{"formula": "hexagonal SrSe", "sg": "P63/mmc", "xc": "r2SCAN+rVV10", "conduction-band effective mass [m_e]": 0.46}
{"formula": "orthorhombic Al2Pb2Si2O9", "sg": "Pbcn", "xc": "r²SCAN", "conduction-band effective mass [m_e]": 0.71}
{"formula": "monoclinic Cu2RbCsSe2", "sg": "P21/m", "xc": "r2SCAN+rVV10", "conduction-band effective mass [m_e]": 0.37}
{"formula": "ScPu2Br6", "sg": "C2/m", "xc": "r2SCAN+rVV10", "conduction-band effective mass [m_e]": 11.00}
{"formula": "monoclinic C13H12N2O2", "sg": "Cc", "xc": "r2SCAN+rVV10", "conduction-band effective mass [m_e]": 18.00}
{"formula": "trigonal Ta2CdBa3O9", "sg": "P-3m1", "xc": "r²SCAN", "conduction-band effective mass [m_e]": 1.30}
{"formula": "monoclinic TiOS", "sg": "P21/m", "xc": "r2SCAN+rVV10", "conduction-band effective mass [m_e]": 2.10}
{"formula": "ZnTaO3F", "sg": "P-1", "xc": "r²SCAN", "conduction-band effective mass [m_e]": 2.10}
{"formula": "monoclinic Sc3LaTe6", "sg": "P21/m", "xc": "r2SCAN+rVV10", "conduction-band effective mass [m_e]": 0.86}
{"formula": "orthorhombic Li2B2S5", "sg": "Cmcm", "xc": "r²SCAN", "conduction-band effective mass [m_e]": 3.00}
{"formula": "C7H8ClNO2", "sg": "P21/c", "xc": "r2SCAN+rVV10", "conduction-band effective mass [m_e]": 2.90}
{"formula": "monoclinic SnLiKSe2", "sg": "C2/m", "xc": "r2SCAN+rVV10", "conduction-band effective mass [m_e]": 0.29}
{"formula": "stibnite Sb2S3", "xc": "r2SCAN+rVV10", "conduction-band effective mass [m_e]": 0.45}
{"formula": "monoclinic VRbOCl4", "sg": "C2", "xc": "r2SCAN+rVV10", "conduction-band effective mass [m_e]": 5.20}
{"formula": "monoclinic ReRb2I4Br2", "sg": "C2/m", "xc": "r2SCAN+rVV10", "conduction-band effective mass [m_e]": 3.20}
{"formula": "monoclinic Na3SnSiO7B", "sg": "P21/m", "xc": "r²SCAN", "conduction-band effective mass [m_e]": 0.51}
{"formula": "trigonal BaSb2O6", "sg": "P-31m", "xc": "r²SCAN", "conduction-band effective mass [m_e]": 0.45}
{"formula": "orthorhombic TcOF2", "sg": "Pnna", "xc": "r²SCAN", "conduction-band effective mass [m_e]": 5.00}
{"formula": "monoclinic Re3K2S6", "sg": "C2/c", "xc": "r²SCAN", "conduction-band effective mass [m_e]": 2.00}
{"formula": "monoclinic Re3Tl2S6", "sg": "C2/c", "xc": "r²SCAN", "conduction-band effective mass [m_e]": 1.60}
{"formula": "orthorhombic CuLi2BrCl2", "sg": "Cmc21", "xc": "r²SCAN", "conduction-band effective mass [m_e]": 0.43}
{"formula": "triclinic Fe3Co2P6TeO24", "sg": "P1", "xc": "r2SCAN+U", "conduction-band effective mass [m_e]": 2.20}
{"formula": "NiSnCl6", "sg": "P-31c", "xc": "r2SCAN+U+rVV10", "conduction-band effective mass [m_e]": 2.00}
{"formula": "monoclinic C12H14CdCl2N2", "sg": "P21/c", "xc": "r2SCAN+rVV10", "conduction-band effective mass [m_e]": 3.70}
{"formula": "trigonal MgN2O6", "sg": "P-3m1", "xc": "r2SCAN+rVV10", "conduction-band effective mass [m_e]": 1.20}
{"formula": "trigonal GdSmO2S", "sg": "P3m1", "xc": "r²SCAN", "conduction-band effective mass [m_e]": 0.84}
{"formula": "CsSb4O6Br", "sg": "P6/mmm", "xc": "r2SCAN+rVV10", "conduction-band effective mass [m_e]": 0.81}
{"formula": "triclinic Cu9O20P4H2", "sg": "P-1", "xc": "r²SCAN", "conduction-band effective mass [m_e]": 16.00}
{"formula": "trigonal Pu2TlRb3O9", "sg": "P-3m1", "xc": "r²SCAN", "conduction-band effective mass [m_e]": 3.90}
{"formula": "KAlSe2", "sg": "C2/c", "xc": "r2SCAN+rVV10", "conduction-band effective mass [m_e]": 0.28}
{"formula": "tetragonal V4ThO12", "sg": "I41/acd", "xc": "r²SCAN", "conduction-band effective mass [m_e]": 6.50}
{"formula": "C18H26N2O10P2", "sg": "P-1", "xc": "r2SCAN+rVV10", "conduction-band effective mass [m_e]": 3.50}